Calculated properties

Compound & Symmetry & System & Theory & Energy relative to the P1 ordering with 59% unlike pairs [meV per atom] \\
\hline
Co2Ni3Pt5Cu6 & P1 & P1 order with 62% unlike pairs & SevenNet-0 (machine-learned potential) & 12.89 \\